Calculated properties

According to r2SCAN, the (10-1) surface of Hf3Ti3C2N3 (P21/m) has a surface energy of 1.8 J/m².